Within ωB97M-V//r2SCAN+rVV10, WF6 on a-SiO2 with 2.1 Me3SiO and 2.1 OH per nm² (molecular adsorbate, areal density 0.69 nm⁻²) (remark: not checked against measurements; distant slab atoms move, so it may depend on the cell's size; one small patch, and a learned potential made the glass; the surface is metastable, as it has a lower form) is found to have a ΔE_ads (negative means binding) of -0.64 eV.